DFT results

Cd2SnGeP4 (Ama2) (on the lattice of Cd2SnGeAs4) was studied in DFT-r2SCAN, where its ⟨dNN⟩ equals 2.489 Å and its ⟨dNN⟩ (P site, 4-fold coordination) equals 2.607 Å.
Within DFT-PBEsol, CaWMnP2 (I-4m2, No. 119) (+2% uniaxial strain along [100], other dimensions held) is found to have a ⟨dNN⟩ of 2.513 Å, a shortest W nearest-neighbour distance of 2.372 Å and a longest W–neighbour distance in the first coordination sphere of 2.381 Å.
Within DFT-r2SCAN, face-centered cubic elemental silver (-1.5% biaxial strain in the (111) plane) is found to have a ⟨dNN⟩ of 2.859 Å and a shortest Ag nearest-neighbour distance of 2.859 Å.
Within DFT-r2SCAN, Ru3Ir2Ni2 (R-3m, No. 166) (+2% biaxial strain in the (10-10) plane, other dimensions held) is found to have a ⟨dNN⟩ of 2.628 Å, a shortest Ni nearest-neighbour distance of 2.615 Å and a longest Ni–neighbour distance in the first coordination sphere of 2.715 Å.
Pb4GeS2Se3 (R-3m, No. 166) (on the lattice of Pb4SnS2Se3) was studied in DFT-HSE06, where its ⟨dNN⟩ equals 2.996 Å and its ⟨dNN⟩ (Ge site, 6-fold coordination) equals 2.913 Å.
CoRu2Ag (P4/mmm) (on the lattice of CoRu2Cu) was studied in DFT-PBEsol, where its ⟨dNN⟩ equals 2.479 Å and its ⟨dNN⟩ (Ag site, 12-fold coordination) equals 2.674 Å.
In2AsP (P4/mmm, No. 123) (+1.5% shear strain between [001] and [110]) was studied in DFT-r2SCAN, where its ⟨dNN⟩ equals 2.792 Å, its shortest P nearest-neighbour distance equals 2.792 Å and its longest P–neighbour distance in the first coordination sphere equals 2.811 Å.
strontium boride (SrB6) (Pm-3m, No. 221) (-2.25% uniaxial strain along [110], other dimensions held) was studied in DFT-r2SCAN, where its ⟨dNN⟩ equals 1.877 Å, its shortest B nearest-neighbour distance equals 1.678 Å and its longest B–neighbour distance in the first coordination sphere equals 1.751 Å.
MgSn5Se6 (C2/m, No. 12) (+5.4% shear strain between [100] and [010]) was studied in DFT-HSE06, where its ⟨dNN⟩ equals 2.808 Å, its shortest Se nearest-neighbour distance equals 2.712 Å and its longest Se–neighbour distance in the first coordination sphere equals 3.344 Å.
IrPdGe (P4/nmm, No. 129) (+2% biaxial strain in the (100) plane, other dimensions held) was studied in DFT-r2SCAN, where its ⟨dNN⟩ equals 2.436 Å, its shortest Ir nearest-neighbour distance equals 2.478 Å and its longest Ir–neighbour distance in the first coordination sphere equals 3.156 Å.
Within DFT-r2SCAN, Pt2AuCu2Pd3 (C2/m, No. 12) (+3.6% uniaxial strain along [010], other dimensions held) is found to have a ⟨dNN⟩ of 2.721 Å, a shortest Pd nearest-neighbour distance of 2.721 Å and a longest Pd–neighbour distance in the first coordination sphere of 2.799 Å.
In5AsAlP7 (R3m) (-3% biaxial strain in the (0001) plane, other dimensions held) was studied in DFT-r2SCAN, where its ⟨dNN⟩ equals 2.440 Å, its shortest As nearest-neighbour distance equals 2.310 Å and its longest As–neighbour distance in the first coordination sphere equals 2.356 Å.
PbTiAs2O8 (C2/m) (on the lattice of BaTiAs2O8) was studied in DFT-HSE06, where its ⟨dNN⟩ equals 1.785 Å and its ⟨dNN⟩ (Pb site, 6-fold coordination) equals 2.760 Å.
MgIn2Se2Te2 (C2) (-3.6% biaxial strain in the (001) plane, other dimensions held) was studied in DFT-HSE06, where its ⟨dNN⟩ equals 2.620 Å, its shortest Se nearest-neighbour distance equals 2.554 Å and its longest Se–neighbour distance in the first coordination sphere equals 2.599 Å.
Within DFT-r2SCAN, InGa2Sb3N6 (Amm2) (on the lattice of InGa2Al3N6) is found to have a ⟨dNN⟩ of 1.883 Å and an average distance from the Sb site to its first coordination shell of 2.031 Å.
Within rVV10, NiTeBr (R3m, No. 160) (on the lattice of RhTeBr) is found to have a ⟨dNN⟩ of 2.633 Å and a ⟨dNN⟩ (Ni site, 6-fold coordination) of 2.635 Å.
Within DFT-PBEsol, TaWN2 (P-6m2, No. 187) (-3.6% biaxial strain in the (0001) plane, other dimensions held) is found to have a ⟨dNN⟩ of 2.147 Å, a shortest N nearest-neighbour distance of 2.140 Å and a longest N–neighbour distance in the first coordination sphere of 2.170 Å.
Within DFT-r2SCAN, In4AlGa5As8Bi2 (C2, No. 5) (+2.25% shear strain between [010] and [100]) is found to have a ⟨dNN⟩ of 2.539 Å, a shortest As nearest-neighbour distance of 2.484 Å and a longest As–neighbour distance in the first coordination sphere of 2.647 Å.
ZnPbO3 (R3c, No. 161) (on the lattice of ZnMoO3) was studied in DFT-PBEsol, where its ⟨dNN⟩ equals 1.964 Å and its ⟨dNN⟩ (Pb site, 6-fold coordination) equals 2.140 Å.
Within DFT-PBEsol, Ni5Cu2Au2 (Immm, No. 71) (+2% biaxial strain in the (001) plane, other dimensions held) is found to have a ⟨dNN⟩ of 2.501 Å, a shortest Ni nearest-neighbour distance of 2.467 Å and a longest Ni–neighbour distance in the first coordination sphere of 2.702 Å.
TlHBr2 (I4/mcm, No. 140) (+1.5% shear strain between [110] and [001]) was studied in DFT-HSE06, where its ⟨dNN⟩ equals 2.145 Å, its shortest Tl nearest-neighbour distance equals 3.485 Å and its longest Tl–neighbour distance in the first coordination sphere equals 3.533 Å.
Na2Ga2SeTe3 (Fmm2, No. 42) (+2.4% biaxial strain in the (010) plane, other dimensions held) was studied in DFT-PBEsol, where its ⟨dNN⟩ equals 2.771 Å, its shortest Ga nearest-neighbour distance equals 2.461 Å and its longest Ga–neighbour distance in the first coordination sphere equals 2.663 Å.
Within DFT-r2SCAN, Sn2Sb2Te3S2 (Cm) (-4.5% biaxial strain in the (100) plane, other dimensions held) is found to have a ⟨dNN⟩ of 2.761 Å, a shortest Sn nearest-neighbour distance of 2.605 Å and a longest Sn–neighbour distance in the first coordination sphere of 3.402 Å.
IrCuC4 (Cmmm, No. 65) (on the lattice of IrCuO4) was studied in DFT-r2SCAN, where its ⟨dNN⟩ equals 1.916 Å and its ⟨dNN⟩ (C site, 3-fold coordination) equals 1.957 Å.
Within DFT-r2SCAN, Zn2VSe4 (I-4) (+2.4% biaxial strain in the (001) plane, other dimensions held) is found to have a ⟨dNN⟩ of 2.398 Å, a shortest V nearest-neighbour distance of 2.366 Å and a longest V–neighbour distance in the first coordination sphere of 2.366 Å.
Within r2SCAN+rVV10, Tl2SnF2Cl4 (C2/m) (+2% biaxial strain in the (001) plane, other dimensions held) is found to have a ⟨dNN⟩ of 2.397 Å, a shortest Tl nearest-neighbour distance of 2.914 Å and a longest Tl–neighbour distance in the first coordination sphere of 2.914 Å.
TiNbCo5Ni (Pmm2, No. 25) (on the lattice of TiNbCo5Al) was studied in DFT-r2SCAN (remark: doubtful), where its ⟨dNN⟩ equals 2.515 Å and its ⟨dNN⟩ (Ni site, 12-fold coordination) equals 2.556 Å.
Within DFT-r2SCAN, NiCu3 (Pmm2, No. 25) (on the lattice of AuCu3) is found to have a ⟨dNN⟩ of 2.618 Å and a ⟨dNN⟩ (Ni site, 12-fold coordination) of 2.649 Å.
Within DFT-PBEsol, Hg2TeS (P1, No. 1) (+3.6% uniaxial strain along [100], other dimensions held) is found to have a ⟨dNN⟩ of 2.534 Å, a shortest Hg nearest-neighbour distance of 2.414 Å and a longest Hg–neighbour distance in the first coordination sphere of 3.204 Å.
Hf3Zr3GaBi2 (P-62m, No. 189) (+4.5% biaxial strain in the (11-20) plane, other dimensions held) was studied in DFT-r2SCAN, where its ⟨dNN⟩ equals 2.907 Å, its shortest Hf nearest-neighbour distance equals 2.745 Å and its longest Hf–neighbour distance in the first coordination sphere equals 3.692 Å.
Sc2ZrTiCo4 (P4/mmm, No. 123) (+3.6% biaxial strain in the (100) plane, other dimensions held) was studied in DFT-r2SCAN (remark: doubtful), where its ⟨dNN⟩ equals 2.716 Å, its shortest Ti nearest-neighbour distance equals 2.692 Å and its longest Ti–neighbour distance in the first coordination sphere equals 2.768 Å.
FeCuAl (P4/nmm, No. 129) (spins up-up-down-down) was studied in DFT-PBEsol, where its ⟨dNN⟩ equals 2.473 Å.